Calculations on the reaction AsCl3(g) → AsCl2* + Cl* (dissociative adsorption) at two bonded surface atoms (bare Ge and bare Ge) on otherwise H-terminated Ge(110) (periodic surface cell, 1.36 nm²) with rev-vdW-DF2//r2SCAN+rVV10 (remark: r2SCAN+rVV10 missed its lab check on barriers) yield an activation energy from the adsorbed state of 0.05 eV, an E_TS − E(separated reactants) of -0.43 eV, a reverse reaction barrier of 1.31 eV and an energetic span δE, max(E_j − E_i) with state j after state i of 0.05 eV.
Calculations on the reaction PH2* + H* → PH* + H2(g) (elimination from an adsorbed fragment; the group's H leaves with the other site's H, and its P atom bonds to that site) at the two atoms of one dimer (Si-PH2 and Si-H) on otherwise H-covered Si(001)-2×1 (2.36 nm² cell) with rev-vdW-DF2//r2SCAN+rVV10 (remark: not checked against measurements; a spin crossing wasn't calculated) yield a forward activation energy of 2.29 eV and a reverse activation barrier measured from the adsorbed final state of 1.29 eV.
With HSE06-D3(BJ)//r2SCAN+rVV10, we obtain for the reaction Mo(CO)5* + H2 → Mo(CO)4(H2)* + CO on amorphous SiO2 (4.1 OH/nm²) after the reaction Mo(CO)6 → Mo(CO)5* + CO (simulation cell cross-section 1.45 nm²) (remark: not checked against measurements; a higher saddle may lie on the way; an unconfirmed saddle; one patch of a glass that a learned potential made; the slab has a lower form) an activation barrier from the adsorbed state of 1.10 eV and an energy of the transition state with respect to the separated reactants of 0.99 eV.
With ωB97M-V//r2SCAN+rVV10, we obtain for the ligand transfer F* + Si(CH3)4 → CH3* + SiF(CH3)3, which hands CH3 to a top Zr atom (originally bonded to 5 F and 3 O) on fluorinated m-ZrO2(-111), F areal density 18.0 × 10¹⁴ cm⁻² (1.33 nm^2 surface supercell) (remark: r2SCAN+rVV10 missed its lab check on barriers; a higher saddle may lie on the way; a lower path may exist; other bonds change too; the starting site has a lower form; the surface is metastable, as it has a lower form) an activation energy from the adsorbed state of 1.49 eV, an E_TS − E_separated reactants of 1.06 eV and a reverse reaction barrier with the products still adsorbed of 1.02 eV.
With r2SCAN+rVV10, we obtain for the etch step CF4(g) → CF3 (on 1 O) + F (on 2 Zn) (CF4 breaking its C-F bond) on bare wurtzite ZnO(10-10) (1.34 nm² cell) (remark: not checked against measurements) an activation energy from the adsorbed state of 2.14 eV, an energy of the transition state with respect to the infinitely separated reactants of 1.80 eV, an activation energy of the reverse reaction of 3.51 eV and an overall barrier height (largest energy of any state relative to any preceding state) of 2.14 eV.
With r2SCAN+rVV10, we obtain for the reaction [C2H5O]* + MoOCl4 → Cl* + [C2H5O]MoOCl3 at a full inhibitor layer of ethanol (bound by EtOH → C2H5O* + ½ H2; 6.7 per nm²) on clean TiN(100) (simulation cell cross-section 1.78 nm²) (remark: not checked against measurements; from a constrained structure, not a true saddle; the adsorbed precursor is ionized, so this holds only at about one per cell) an activation barrier from the adsorbed state of 1.89 eV.
Calculations on the etch step *MoF3 + *F → MoF4(g) (the Mo is an adatom, and takes F from the terrace) on Mo(110) bearing 8.0 terrace F per nm² (1.12 nm^2 surface supercell) with RPBE//r2SCAN+rVV10 (remark: not checked against measurements) yield a barrier height of 0.29 eV and a reverse reaction barrier with the products still adsorbed of 0.61 eV.
Calculations on the reaction WCl4* + H2 → WHCl3* + HCl on amorphous Al2O3 with 7.2 OH per nm², carrying the product of O-H* + WCl5 → O-WCl4* + HCl (simulation cell cross-section 1.11 nm²) with optB88-vdW//r2SCAN+rVV10 (remark: not checked against measurements; one patch of a glass that a learned potential made; the precursor's own reaction is doubtful; the slab has a lower form) yield an activation barrier from the adsorbed state of 0.98 eV, an energy of the transition state with respect to the separated reactants of 1.01 eV, a ΔE, separated reactants → adsorbed products of 0.53 eV, a net reaction energy with reactants and products at infinite separation of 1.05 eV and a reaction energy for desorption of the gaseous product of 0.52 eV.